Computed values

- reaction Ru(EtCp)2* + O* → Ru(EtCp)* + cyclo[C(CH2CH3)CHCH(O)CHCH]* on Ru(10-11): optB88-vdW//rev-vdW-DF2 (remark: the same calculation in rev-vdW-DF2 missed its lab check; only an estimate, as no saddle converged) E_TS − E_IS, with the reactants adsorbed separately as the initial state 1.54 eV
- amorphous In-Ga-Zn oxide (In:Ga:Zn = 2:1:2), Zn atom (bonded to 4 O; 2.67 Å from the defect) at an O vacancy holding two H (charge +2; as one H on metal and a hydroxyl; the missing O was bonded to 2 In and 1 Zn; nearest metals In at 1.8 Å, Zn at 2.5 Å, Zn at 2.7 Å, In at 2.8 Å and Zn at 3.2 Å): DFT-r2SCAN (remark: not checked against measurements; a learned potential made the glass; the structure isn't a minimum in HSE06; includes a lasting rearrangement of the glass; without the cell's charged background, about 0.2 eV higher per unit of positive charge; with the core hole its sign may differ) initial-state Zn 1s core-level binding energy shift relative to the Zn average in the defect-free film 0.34 eV, initial-state zinc 1s core-electron binding energy minus that of the same atom without the defect 0.08 eV